Simulation summary

tetragonal AlNiRuTi(110) surface [P4mm], 6.4 Å thick layer by SevenNet-l3i5 (machine-learned potential) → surface energy per unit area 1.67 J/m^2
beta-tin elemental silicon(110) surface [I41/amd], 21.9 Å thick layer by PET-OMat-S (machine-learned potential) → surface energy per unit area 1.08 J/m^2 [experiment: Si (Fd-3m): surface energy = 1.81 J/m² (single crystal, (110) face, double cantilever beam)]